* pristine copper (100) substrate, surface Cu atom (bonded to 8 Cu, and to 2 C of the adsorbate; level with the adsorbate-free surface's top heavy atom; one of 2 alike) beside intact adsorbed aniline, adsorbed at an areal density of 0.99/nm²: r2SCAN on r2SCAN+rVV10 geometries Bader charge of Cu (ground state) 0.10 e, Bader charge of Cu (with the core hole, counting its charge) 0.58 e, range of the initial-state Cu 2p3/2 shifts over the like atoms (highest less lowest) 0.12 eV